Simulation summary

r2SCAN with HSE06's shift gives glassy Si₁₆Sb₁₆Se₆₈ (at.%) (remark: a learned potential made the glass) a refractive index at 1550 nm of 2.614. r2SCAN with HSE06's shift gives amorphous Ge50As14Te26Se10 (remark: a learned potential made the glass) a refractive index at 1550 nm of 4.623. r2SCAN with HSE06's shift gives glassy Ag₁₈Te₇₁Se₁₁ (at.%) (remark: a learned potential made the glass) a refractive index at 1550 nm of 5.203. r2SCAN with HSE06's shift gives glassy As₂₉Te₃₃Se₃₈ (at.%) (remark: a learned potential made the glass) a refractive index at 1550 nm of 3.490. r2SCAN with HSE06's shift gives glassy Ge₇Te₅₅Se₃₈ (at.%) (remark: a learned potential made the glass) a refractive index at 1550 nm of 4.293. r2SCAN with HSE06's shift gives glassy Ge₂₆Se₇₄ (at.%) (remark: a learned potential made the glass) a refractive index at 1550 nm of 2.440. r2SCAN with HSE06's shift gives amorphous Ge38Sb6Te29Se27 (remark: a learned potential made the glass) a refractive index at 1550 nm of 4.012. r2SCAN with HSE06's shift gives amorphous Ge36As20Se25Te19 (remark: a learned potential made the glass) a refractive index at 1550 nm of 3.864. r2SCAN with HSE06's shift predicts that glassy Ge₁₃Sb₁₁Te₇₆ (at.%) (remark: a learned potential made the glass) has a refractive index at 1550 nm of 4.721. r2SCAN with HSE06's shift predicts that glassy Ge₄₄Si₁₃Te₁₃S₃₀ (at.%) (remark: a learned potential made the glass) has a refractive index at 1550 nm of 3.662. r2SCAN with HSE06's shift predicts that glassy Ga₁₉As₃₆Se₄₅ (at.%) (remark: a learned potential made the glass) has a refractive index at 1550 nm of 3.000. r2SCAN with HSE06's shift gives glassy Ge₃₉Te₇Se₅₄ (at.%) (remark: a learned potential made the glass) a refractive index at 1550 nm of 2.831. r2SCAN with HSE06's shift predicts that glassy Ge₂₄Se₆₅S₁₁ (at.%) (remark: a learned potential made the glass) has a refractive index at 1550 nm of 2.408. r2SCAN with HSE06's shift predicts that glassy Si₂₈Te₆₅Se₇ (at.%) (remark: a learned potential made the glass) has a refractive index at 1550 nm of 2.937. r2SCAN with HSE06's shift gives glassy Ge₂₁Si₁₈As₂₇Se₃₄ (at.%) (remark: a learned potential made the glass) a refractive index at 1550 nm of 3.391. r2SCAN with HSE06's shift predicts that glassy Ge₂₄Sb₄₀Se₃₆ (at.%) (remark: a learned potential made the glass) has a refractive index at 1550 nm of 4.409. r2SCAN with HSE06's shift predicts that amorphous Ge30As5Se65 (remark: a learned potential made the glass) has a refractive index at 1550 nm of 2.529. r2SCAN with HSE06's shift predicts that glassy As₃₅Se₆₅ (at.%) (remark: a learned potential made the glass) has a refractive index at 1550 nm of 2.835. r2SCAN with HSE06's shift gives amorphous Sb48Ge16Se20Te16 (remark: a learned potential made the glass) a refractive index at 1550 nm of 5.046. r2SCAN with HSE06's shift gives amorphous Sb42Ge22Se36 (remark: a learned potential made the glass) a refractive index at 1550 nm of 4.494. r2SCAN with HSE06's shift gives amorphous Si24S76 (remark: a learned potential made the glass) a refractive index at 1550 nm of 1.872. r2SCAN with HSE06's shift predicts that glassy As₁₉Sb₅₀S₃₁ (at.%) (remark: a learned potential made the glass) has a refractive index at 1550 nm of 4.368. r2SCAN with HSE06's shift gives glassy As₃₈Sb₂₃Te₃₉ (at.%) (remark: a learned potential made the glass) a refractive index at 1550 nm of 4.843. r2SCAN with HSE06's shift gives glassy In₁₉As₂₈Te₅₃ (at.%) (remark: a learned potential made the glass) a refractive index at 1550 nm of 3.885. r2SCAN with HSE06's shift predicts that glassy Ge₃₄Te₄₂Se₂₄ (at.%) (remark: a learned potential made the glass) has a refractive index at 1550 nm of 3.694. r2SCAN with HSE06's shift gives glassy In₉Ge₈As₁₈Se₆₅ (at.%) (remark: a learned potential made the glass) a refractive index at 1550 nm of 2.744. r2SCAN with HSE06's shift predicts that glassy Sn₇Se₇₄S₁₉ (at.%) (remark: a learned potential made the glass) has a refractive index at 1550 nm of 2.519. r2SCAN with HSE06's shift gives amorphous As31Ge5Se64 (remark: a learned potential made the glass) a refractive index at 1550 nm of 2.749. r2SCAN with HSE06's shift gives glassy Ge₂₀Se₄₈S₃₂ (at.%) (remark: a learned potential made the glass) a refractive index at 1550 nm of 2.394. r2SCAN with HSE06's shift gives glassy Ge₂₄Sb₂₈Te₂₃Se₂₅ (at.%) (remark: a learned potential made the glass) a refractive index at 1550 nm of 4.458. r2SCAN with HSE06's shift gives glassy Ge₁₁As₉P₁₂Se₆₈ (at.%) (remark: a learned potential made the glass) a refractive index at 1550 nm of 2.679. r2SCAN with HSE06's shift predicts that glassy Ge₂₈Se₂₀S₅₂ (at.%) (remark: a learned potential made the glass) has a refractive index at 1550 nm of 2.149.